Simulation summary

Compound & Symmetry & System & Method & Remark & Result \\
\hline
dimolybdenum carbide & Pbcn & vacancy-mediated migration of niobium, substituting for Mo, with an Mo vacancy partner, cell setting a < c < b, rich conditions bounded by the elemental phases or by spontaneous vacancy formation, other compounds neglected & PBEsol on r²SCAN geometries & the same calculation in r2SCAN missed its lab check; diffusion in real samples may be far faster & E_a for diffusion, equilibrium c_v, Mo-rich 5.64 eV; E_a for diffusion, equilibrium c_v, C-rich 5.34 eV \\
tungsten & Im-3m & randomly distributed substitutional Mg on W sites, c = 6.0/100 per lattice site, no phonons, direction-averaged & PBEsol + Kubo-Greenwood & spin-orbit coupling, which is left out, would probably raise it & electrical resistivity in the T → 0 limit 42.7 μΩ·cm; residual resistivity per unit defect concentration 7.1 μΩ cm per % of sites \\
EtSH adsorbed on 4H-SiC(000-1), with one H on each top C atom & - & adsorbed as the whole molecule, 1.02 per square nanometre & r²SCAN+rVV10 & not checked against measurements & adsorption energy (negative if bound) -0.30 eV \\
SiO2(101) (α-cristobalite, 4.9 single silanols/nm²) & - & reaction Zr-O-H* + TiCl4 → Zr-O-TiCl3* + HCl (next cycle's ligand exchange; following O-H* + ZrCl4 → O-ZrCl3* + HCl and then O-ZrCl3* + H2O → O-ZrCl2(OH)* + HCl and then O-ZrCl2(OH)* + H2O → O-ZrCl(OH)2* + HCl and then O-ZrCl(OH)2* + H2O → O-Zr(OH)3* + HCl; the grafted Zr is bonded to one O and one OH of the surface), simulation cell of area 1.63 nm² & RPBE//r²SCAN+rVV10 & r2SCAN+rVV10 missed its lab check on barriers; other bonds change too & activation energy from the adsorbed state 1.10 eV; ΔE‡ relative to separated reactants 0.77 eV; transition-state energy relative to the adsorbed products 0.19 eV; overall barrier height including desorption, max(E_j − E_i) over all states i and later states j 1.10 eV \\
titanium trialuminide & I4/mmm & vacancy-mediated migration of scandium, substitutional on the Al site, paired with V_Al & r²SCAN & this method missed its lab check; an upper bound & diffusion activation energy at constant vacancy concentration 1.13 eV \\
Pt(CH2CHCH2)2* dissociation to Pt(CH2CHCH2)(CH2CHCH)* + H* at the (111) surface of platinum & - & - & harmonic transition-state theory on RPBE//rev-vdW-DF2 & - & log10 of the forward rate constant in s⁻¹ at 200 °C 4.5; log10 of the forward rate constant in s⁻¹ at 300 °C 6.1; log10 of the forward rate constant in s⁻¹ at 400 °C 7.2; log10 of the reverse rate constant in s⁻¹ at 300 °C, per site at unit coverages 5.4; log10 γ at 300 °C, γ = reaction probability per gas-surface collision -2.5 \\
the gas-phase ligand exchange SiHCl3 + SiF4 → SiCl3F + SiHF3 & - & - & PBE0-D3(BJ)//ωB97X-D3(BJ) & not checked against measurements & 298 K activation enthalpy for the singlet channel measured from the separated-reactant asymptote 180.2 kJ mol⁻¹ \\
orthorhombic Hf0.5Zr0.5O2(100) on amorphous SiO2 & - & O atom (bonded to 1 Si at 1.60 Å and 1 Hf at 2.05 Å with an angle of 99°; 4.5 Å from the defect's centre; 0.9 Å into the amorphous SiO2 from the interface) at an O vacancy (charge -2; 0.4 Å into the orthorhombic Hf0.5Zr0.5O2 from the interface) in a stack & HSE06 ΔSCF & atoms' shifts narrowly missed their lab check; one small model of the interface; the alloy is an ordered stand-in; includes this model's interface dipole & O 1s core-level shift vs. the average line in pristine orthorhombic Hf0.5Zr0.5O2 -0.93 eV \\
gas-phase dissociative ionization e⁻ + CoCp(CO)(SMe2) → Co(CO)(SMe2)⁺ + Cp + 2 e⁻ & - & - & ωB97M-V//ωB97X-D3(BJ) & not checked against measurements; a ground state's spin is unsure & thermochemical onset at 0 K 8.68 eV \\
O vacancy in the vicinity of the a-SiO2/a-Al2O3 interface & - & distance from interface 1 into the amorphous Al2O3: 5.2 Å & HISS & one site in one model; a metastable level in HSE06; the glass itself may hold the carrier; the same calculation in HSE06 missed its lab check & -1/-2 trap level above the valence band edge of amorphous Al2O3 5.58 eV \\
non-crystalline InGaZnO4 formed by cooling at 3 kelvin per picosecond & - & O atom (neighbours Ga at 1.87 Å (which has 4 O), In at 2.15 Å (6 O), In at 2.16 Å (4 O); 2.44 Å from the defect) at interstitial H (charge -1; as H on metal; nearest metals Ga at 1.8 Å, In at 1.9 Å, Ga at 2.6 Å, In at 2.8 Å and Zn at 3.5 Å) & LAK on r²SCAN geometries & such values missed their lab check; a learned potential made the glass; usually not the lowest form at this charge; includes a lasting rearrangement of the glass & ¹⁷O quadrupolar coupling constant C_Q 3.36 MHz; EFG tensor asymmetry 0.77 \\
Pt-substitutional Mn in freestanding ML 1T-PtSe2 & - & - & HSE & such sites, shapes and spins missed their lab check & d_NN(Mn–Se), q = +1 2.51 Å; Bader charge of Mn for the defect in charge state +1 1.15 e; total spin magnetisation (q = 0) 3 Bohr magnetons; d_NN(Mn–Se), q = 0 2.52 Å; Bader charge of Mn for the defect in charge state 0 1.17 e; total spin magnetisation (q = -1) 4 Bohr magnetons \\